Calculated properties

## Hf$_3$Zr$_3$C$_2$N$_4$ (Amm2, no. 38)
PBEsol results
remark: doubtful: it includes the strain energy of another functional's geometry
energy relative to the composition-weighted average of Zr$_3$CN$_2$ and Hf$_3$CN$_2$ in their I4/mmm forms: -0.818 meV atom⁻¹